Task: estimate the r²SCAN+rVV10 result for a free-standing (100) film of 6 cation layers cut from antipolar orthorhombic (Pbca) HfO2 (indexed on a 10.0 × 5.2 × 5.0 Å cell, with 1 × (O replaced by 2 F) on each face per 26 Å² cell) (remark: not checked against measurements).
Answer: surface stress along the cell's 5.04 Å edge (positive if tensile) -1.50 N/m, surface stress perpendicular to the cell's 5.04 Å edge (positive if tensile) 0.64 N/m and magnitude of the shear surface stress along the cell's 5.04 Å edge 0.00 N/m